First-principles data

| crystal | symmetry | method | result |
|---|---|---|---|
| BaLa2Ta2N6 | I4/mmm, no. 139 | DFT-r2SCAN | rms displacement at 298 K (Ba, c) 0.078 Å; rms displacement at 298 K (Ba, perpendicular to c) 0.074 Å; rms displacement at 298 K (La, c) 0.070 Å; rms displacement at 298 K (La, perpendicular to c) 0.071 Å; rms displacement at 298 K (Ta, c) 0.060 Å; rms displacement at 298 K (Ta, perpendicular to c) 0.058 Å |
| tetragonal double perovskite Cs2AgAuCl6 | - | r²SCAN+rVV10 | rms displacement at 298 K (Cs, c) 0.174 Å; rms displacement at 298 K (Cs, perpendicular to c) 0.160 Å; rms displacement at 298 K (Ag, c) 0.119 Å; rms displacement at 298 K (Ag, perpendicular to c) 0.129 Å; rms displacement at 298 K (Au, c) 0.121 Å; rms displacement at 298 K (Au, perpendicular to c) 0.112 Å |
| LaBS3 | P21/m, no. 11 | DFT-r2SCAN | rms displacement at 298 K (La, a) 0.110 Å; rms displacement at 298 K (La, b) 0.125 Å; rms displacement at 298 K (La, c) 0.106 Å; rms displacement at 298 K (B, a) 0.111 Å; rms displacement at 298 K (B, b) 0.099 Å; rms displacement at 298 K (B, c) 0.110 Å |
| CaSc(BO3)2 | R-3, no. 148 | DFT-r2SCAN | rms displacement at 298 K (Ca, c) 0.093 Å; rms displacement at 298 K (Ca, perpendicular to c) 0.103 Å; rms displacement at 298 K (Sc, c) 0.109 Å; rms displacement at 298 K (Sc, perpendicular to c) 0.089 Å; rms displacement at 298 K (B, c) 0.094 Å; rms displacement at 298 K (B, perpendicular to c) 0.089 Å |
| 1T-SnSe2 | P-3m1 | r²SCAN+rVV10 | rms displacement at 298 K (Sn, c) 0.161 Å; rms displacement at 298 K (Sn, perpendicular to c) 0.089 Å; rms displacement at 298 K (Se, c) 0.139 Å; rms displacement at 298 K (Se, perpendicular to c) 0.104 Å |
| Ag2In2GeS6 | Cc, no. 9 | DFT-r2SCAN | rms displacement at 298 K (Ge, a) 0.097 Å; rms displacement at 298 K (Ge, b) 0.108 Å; rms displacement at 298 K (Ge, c) 0.098 Å; rms displacement at 298 K (S, a) 0.121 Å; rms displacement at 298 K (S, b) 0.130 Å; rms displacement at 298 K (S, c) 0.125 Å |
| CaSc3(BO3)4 | R32, no. 155 | DFT-r2SCAN | rms displacement at 298 K (Ca, c) 0.104 Å; rms displacement at 298 K (Ca, perpendicular to c) 0.106 Å; rms displacement at 298 K (Sc, c) 0.084 Å; rms displacement at 298 K (Sc, perpendicular to c) 0.072 Å; rms displacement at 298 K (B, c) 0.088 Å; rms displacement at 298 K (B, perpendicular to c) 0.074 Å |
| Ba3AgUS6 | R-3c, no. 167 | r²SCAN+rVV10 | rms displacement at 298 K (S, c) 0.125 Å; rms displacement at 298 K (S, perpendicular to c) 0.121 Å |
| Zn2AlO2N | Cmc21, no. 36 | DFT-r2SCAN | rms displacement at 298 K (O, a) 0.070 Å; rms displacement at 298 K (O, b) 0.073 Å; rms displacement at 298 K (O, c) 0.078 Å; rms displacement at 298 K (N, a) 0.076 Å; rms displacement at 298 K (N, b) 0.068 Å; rms displacement at 298 K (N, c) 0.068 Å |
| BaSrGaGeN | P21/m, no. 11 | r²SCAN+rVV10 | rms displacement at 298 K (N, a) 0.094 Å; rms displacement at 298 K (N, b) 0.108 Å; rms displacement at 298 K (N, c) 0.117 Å |
| KNa2YSi6O15 | Imma, no. 74 | DFT-r2SCAN | rms displacement at 298 K (Y, a) 0.069 Å; rms displacement at 298 K (Y, b) 0.072 Å; rms displacement at 298 K (Y, c) 0.071 Å; rms displacement at 298 K (Si, a) 0.080 Å; rms displacement at 298 K (Si, b) 0.076 Å; rms displacement at 298 K (Si, c) 0.078 Å |
| WC-type niobium mononitride | P-6m2, no. 187 | DFT-r2SCAN | rms displacement at 298 K (Nb, c) 0.037 Å; rms displacement at 298 K (Nb, perpendicular to c) 0.040 Å; rms displacement at 298 K (N, c) 0.055 Å; rms displacement at 298 K (N, perpendicular to c) 0.057 Å |
| Ca2AlTaO6 | P21/c | DFT-r2SCAN | rms displacement at 298 K (Ca, a) 0.078 Å; rms displacement at 298 K (Ca, b) 0.082 Å; rms displacement at 298 K (Ca, c) 0.079 Å; rms displacement at 298 K (Al, a) 0.058 Å; rms displacement at 298 K (Al, b) 0.058 Å; rms displacement at 298 K (Al, c) 0.057 Å |
| CoAsS | Pmn21 | DFT-r2SCAN | rms displacement at 298 K (S, a) 0.062 Å; rms displacement at 298 K (S, b) 0.059 Å; rms displacement at 298 K (S, c) 0.058 Å |
| Cu(AsF6)F | Imma, no. 74 | DFT-r2SCAN | rms displacement at 298 K (F, a) 0.159 Å; rms displacement at 298 K (F, b) 0.183 Å; rms displacement at 298 K (F, c) 0.186 Å |
| AgNiAuF6 | P-31c, no. 163 | r²SCAN+U | rms displacement at 298 K (F, c) 0.155 Å; rms displacement at 298 K (F, perpendicular to c) 0.138 Å |
| CaCu(SeO3)2 | C2/c | DFT-r2SCAN | rms displacement at 298 K (Ca, a) 0.116 Å; rms displacement at 298 K (Ca, b) 0.103 Å; rms displacement at 298 K (Ca, c) 0.091 Å; rms displacement at 298 K (Cu, a) 0.123 Å; rms displacement at 298 K (Cu, b) 0.080 Å; rms displacement at 298 K (Cu, c) 0.090 Å |
| La2CrO6 | C2/c, no. 15 | DFT-r2SCAN | rms displacement at 298 K (O, a) 0.113 Å; rms displacement at 298 K (O, b) 0.114 Å; rms displacement at 298 K (O, c) 0.102 Å |
| Ca(H2PO4)2·H2O | P-1, no. 2 | r²SCAN+rVV10 | rms displacement at 298 K (Ca, a) 0.095 Å; rms displacement at 298 K (Ca, b) 0.097 Å; rms displacement at 298 K (Ca, c) 0.100 Å; rms displacement at 298 K (H, a) 0.176 Å; rms displacement at 298 K (H, b) 0.176 Å; rms displacement at 298 K (H, c) 0.164 Å |
| RbLiZn2O3 | P42/mnm, no. 136 | DFT-r2SCAN | rms displacement at 298 K (Rb, c) 0.117 Å; rms displacement at 298 K (Rb, perpendicular to c) 0.111 Å; rms displacement at 298 K (Li, c) 0.094 Å; rms displacement at 298 K (Li, perpendicular to c) 0.104 Å; rms displacement at 298 K (Zn, c) 0.081 Å; rms displacement at 298 K (Zn, perpendicular to c) 0.087 Å |
| YGe | Pnma, no. 62 | DFT-r2SCAN | rms displacement at 298 K (Y, a) 0.074 Å; rms displacement at 298 K (Y, b) 0.075 Å; rms displacement at 298 K (Y, c) 0.073 Å; rms displacement at 298 K (Ge, a) 0.077 Å; rms displacement at 298 K (Ge, b) 0.079 Å; rms displacement at 298 K (Ge, c) 0.083 Å |
| DyRu2Ge2 | I4/mmm, no. 139 | DFT-r2SCAN | rms displacement at 298 K (Dy, c) 0.099 Å; rms displacement at 298 K (Dy, perpendicular to c) 0.086 Å; rms displacement at 298 K (Ru, c) 0.077 Å; rms displacement at 298 K (Ru, perpendicular to c) 0.061 Å; rms displacement at 298 K (Ge, c) 0.073 Å; rms displacement at 298 K (Ge, perpendicular to c) 0.069 Å |
| Ta3W(PO4)6 | R3, no. 146 | r²SCAN+U | rms displacement at 298 K (Ta, c) 0.065 Å; rms displacement at 298 K (Ta, perpendicular to c) 0.062 Å; rms displacement at 298 K (W, c) 0.071 Å; rms displacement at 298 K (W, perpendicular to c) 0.066 Å; rms displacement at 298 K (P, c) 0.076 Å; rms displacement at 298 K (P, perpendicular to c) 0.070 Å |
| CaFeP2O7 | P-1, no. 2 | r²SCAN+U | rms displacement at 298 K (Ca, a) 0.090 Å; rms displacement at 298 K (Ca, b) 0.115 Å; rms displacement at 298 K (Ca, c) 0.141 Å; rms displacement at 298 K (Fe, a) 0.084 Å; rms displacement at 298 K (Fe, b) 0.083 Å; rms displacement at 298 K (Fe, c) 0.083 Å |